DFT results

monoclinic hafnium oxide in P2<sub>1</sub>/c, (Y<sub>Hf</sub> + Ti<sub>Hf</sub>) complex, charge 0, spin 1/2, about C1 symmetry, nucleus: O with 3 Hf at 2.04 to 2.15 Å, 2.69 Å from the atom with the most spin by HSE06 hybrid DFT (remark: a lower, rearranged state exists) -> principal ¹⁷O hyperfine value (smallest in size) 0.93 MHz, principal ¹⁷O hyperfine value (middle in size) 1.05 MHz, principal ¹⁷O hyperfine value (largest in size) -16.2 MHz, core-polarization part of the isotropic ¹⁷O hyperfine coupling 4.64 MHz
m-zirconia, point defect Ir<sub>Zr</sub>, charge +3, spin 2, about C1 symmetry, nucleus: O with 3 Zr at 2.17 to 2.24 Å, 2.92 Å from the atom with the most spin by HSE06 hybrid DFT -> principal ¹⁷O hyperfine value (smallest in size) 18.7 MHz, principal ¹⁷O hyperfine value (middle in size) 19.2 MHz, principal ¹⁷O hyperfine value (largest in size) -73.1 MHz, core-polarization part of the isotropic ¹⁷O hyperfine coupling 26.3 MHz
ZrSiO4 in I41/amd, Al on Si's site next to a vacancy of O, charge +2, spin 1/2, about C1 symmetry, nucleus: O with 1 Si at 1.62 Å and 2 Zr at 2.14 to 2.28 Å, 2.61 Å from the atom with the most spin by HSE06 hybrid DFT -> principal ¹⁷O hyperfine value (smallest in size) -5.03 MHz, principal ¹⁷O hyperfine value (middle in size) -5.20 MHz, principal ¹⁷O hyperfine value (largest in size) -21.6 MHz, core-polarization part of the isotropic ¹⁷O hyperfine coupling 4.17 MHz
HZO in Pc, (Sr<sub>Hf</sub> + C<sub>O</sub>) complex, polar orthorhombic phase, Hf and Zr in alternate (001) planes, charge +1, spin 1/2, on the O site with 2 Hf and 2 Zr at a mean 2.19 Å, about C1 symmetry, nucleus: O with 1 Hf at 2.06 Å, 2 Zr at 2.11 to 2.26 Å and 1 Sr at 2.45 Å, 2.78 Å from the atom with the most spin by HSE06 hybrid DFT (remark: this charge is never the stable one) -> principal ¹⁷O hyperfine value (smallest in size) -10.6 MHz, principal ¹⁷O hyperfine value (middle in size) -10.8 MHz, principal ¹⁷O hyperfine value (largest in size) -26.1 MHz, core-polarization part of the isotropic ¹⁷O hyperfine coupling 3.90 MHz
HfSiO4 in I41/amd, Si on Hf's site next to a vacancy of O, charge -1, spin 1/2, about C1 symmetry, nucleus: O with 1 Si at 1.60 Å and 1 Hf at 2.06 Å, 2.42 Å from the atom with the most spin by HSE06 hybrid DFT -> principal ¹⁷O hyperfine value (smallest in size) -26.4 MHz, principal ¹⁷O hyperfine value (middle in size) -26.5 MHz, principal ¹⁷O hyperfine value (largest in size) -41.3 MHz, core-polarization part of the isotropic ¹⁷O hyperfine coupling 3.29 MHz